DFT results

Q: What does r2SCAN give for Zr$_3$PdPt$_2$Zn$_2$In [No. 38]?
A: The field gradient Vzz (Pd) is -4.17 ×10²¹ V/m², the field gradient Vzz (Pt) is 35.0 ×10²¹ V/m² and the field gradient's asymmetry (Pt) is 0.23.

Q: What does r²SCAN+U+rVV10 give for Fe$_2$ICl$_6$ [No. 15]?
A: The field gradient Vzz (Fe) is 9.25 ×10²¹ V/m².